Simulation summary

r2SCAN predicts that an O atom (of a hydroxyl; neighbours Zn at 2.12 Å (which has 4 O), Zn at 2.13 Å (4 O), In at 2.21 Å (6 O); H at 0.996 Å; 1.0 Å from the defect) at interstitial H (charge +1; as a hydroxyl; nearest metals Zn at 2.5 Å, In at 2.6 Å, Zn at 2.6 Å, In at 2.8 Å and In at 3.0 Å) in low-density a-InGaZnO4 (ρ = 4.75 g/cm³) (remark: such values missed their lab check; a learned potential made the glass) has a ¹⁷O quadrupolar coupling constant C_Q of -4.41 MHz and a quadrupole asymmetry parameter η of 0.65.